Simulation summary

Within r2SCAN, tetragonal B2 Mn1 Ti2 (P4/mbm) is found to have a real part of the relative permittivity at 633 nm of 14 and an imaginary part of the dielectric constant at a wavelength of 633 nm of 26.

Lu8Te (P-62m) was studied in r2SCAN, where its real part of the relative permittivity at 633 nm equals 3.4 and its imaginary part of the dielectric constant at a wavelength of 633 nm equals 21.

rhombohedral Cd1 Li6 Pb1 (R-3m) was studied in r2SCAN, where its real part of the relative permittivity at 633 nm equals -9.3 and its imaginary part of the dielectric constant at a wavelength of 633 nm equals 5.8.

Within r2SCAN, Ca3Rh7B2 (R-3m) is found to have a real part of the relative permittivity at 633 nm of -13 and an imaginary part of the dielectric constant at a wavelength of 633 nm of 17.

Within r2SCAN, orthorhombic Ni2 Rh1 V1 (Pmmn) is found to have a real part of the relative permittivity at 633 nm of 1.6 and an imaginary part of the dielectric constant at a wavelength of 633 nm of 54.

orthorhombic Pd6 Y5 (Cmmm) was studied in r2SCAN, where its real part of the relative permittivity at 633 nm equals -1.1 and its imaginary part of the dielectric constant at a wavelength of 633 nm equals 16.

orthorhombic Ga5 Mg2 Zn4 (Immm) was studied in r2SCAN, where its real part of the relative permittivity at 633 nm equals -37 and its imaginary part of the dielectric constant at a wavelength of 633 nm equals 28.

orthorhombic Gd1 Ni1 Si2 (Cmcm) was studied in r2SCAN, where its real part of the relative permittivity at 633 nm equals 3.1 and its imaginary part of the dielectric constant at a wavelength of 633 nm equals 18.

Within r2SCAN, orthorhombic B6 Ir11 Zn6 (Pmmm) is found to have a real part of the relative permittivity at 633 nm of 5.4 and an imaginary part of the dielectric constant at a wavelength of 633 nm of 19.

Y2ScAlC (P4/mmm) was studied in r2SCAN, where its real part of the relative permittivity at 633 nm equals 12 and its imaginary part of the dielectric constant at a wavelength of 633 nm equals 19.

RuRhP (Pnma) was studied in r2SCAN, where its real part of the relative permittivity at 633 nm equals 6.1 and its imaginary part of the dielectric constant at a wavelength of 633 nm equals 16.

Within r2SCAN, hexagonal Mg1 Pt1 Zn4 (P6/mmm) is found to have a real part of the relative permittivity at 633 nm of -15 and an imaginary part of the dielectric constant at a wavelength of 633 nm of 23.